Pd2AuZn, (110) surface slab, thickness ≈ 9 Å, Mg substituted for the outermost Au / HSE06 (remark: doubtful) / E_vac − E_F 4.1 eV
InGaS2 (P63mc), sheet, 3 layers / r²SCAN+D3(BJ) / calculated energy band gap 1.5 eV
α-elemental boron (R-3m), substitutional Ge (6-fold site), 1 out of 48 / PET-OMAD-S (machine-learned potential) / ΔE_sub 3.0 eV
Pb4SnS4Te (R3m), (11-20) surface, 4.2 Å film / r²SCAN / conduction band minimum below the vacuum level 3.1 eV
Ti7Nb3 (C2/m), (010) surface, 9.2 Å film / PET-OMat-S (machine-learned potential) / specific surface energy 1.6 J m-2
half-Heusler YbPtSb (110), slab thickness = 4.6 Å / SOGGA / E_vac − E_F 3.3 eV
LaHf2Ir2 (100) (I4/mmm), slab thickness = 4.5 Å / r²SCAN+SOC / specific surface energy 1.6 J m-2
Fr2NaAsBr6 (110) (Fm-3m), slab thickness = 15.6 Å / HSE06 / specific surface energy 0.1 J m-2